Simulation summary

| formula | system | method | remark | ¹¹⁵In quadrupole coupling C_Q (eQV_zz/h) [MHz] |
|---|---|---|---|---|
| low-density a-InGaZnO4 (ρ = 4.75 g/cm³) | In atom (bonded to 4 O at 2.01 to 2.10 Å), pristine, quenched model 2 | HSE06 on r2SCAN geometries | such values missed their lab check, which had only other elements; a learned potential made the glass | -121 |